hybrid DFT (HSE06) gives interfacial Cl interstitial, NiSi2(110) on Si(110) (1.59×10¹⁴ atoms/cm²) (remark: another sort of site lies lower; an idealized interface; the same calculation in r2SCAN failed its lab check) an electron barrier of 0.60 eV and a hole barrier of 0.55 eV.
r²SCAN+rVV10 predicts that a film of tetragonal TiSb2(112) on cubic ZrIr3(111) has a work of separation of 3.46 J/m², a shortest distance across of 2.54 Å and a contact potential of -0.26 eV.
DFT (r2SCAN) gives Zr-for-Ti substitution at the TiSi/Si interface, TiSi(101) ∥ Si(001) (1.69×10¹⁴ atoms/cm²) (remark: an idealized interface; this method failed its lab check) an electron barrier of 0.43 eV and a hole barrier of 0.35 eV.
DFT (r2SCAN) gives the HfO2–Nb3Ru interface (remark: a learned potential made the glass; this method failed a lab check: effective work function on HfO₂) an effective work function of 3.820 eV.
r²SCAN with HSE06 band edges gives CaPb3 on AlSb(001) (remark: this method failed its lab check) an electron barrier of 0.60 eV and a hole barrier of 0.97 eV.
DFT (r2SCAN) predicts that the Al2O3–largely disordered Zn3Nb interface (remark: a learned potential made the glass) has a work function of the parted electrode of 3.863 eV and a unrelaxed work of separation of 1.861 J/m².
a dielectric-dependent hybrid+SOC predicts that the LaScO3–Bi0.5La0.5LuO3 heterointerface on LaScO3(001) (remark: this method failed a lab check: barrier for electrons) has an electron barrier from the first layer into the second of -1.350 eV.
r²SCAN+rVV10 predicts that Ni(111) on top of CaF2(111) (remark: this method failed a lab check: a work of adhesion's change between two substrates) has a work of separation of 0.53 J/m², a work of adhesion (at most twice the metal's surface energy) of 0.53 J/m² and a contact angle of 142 degrees.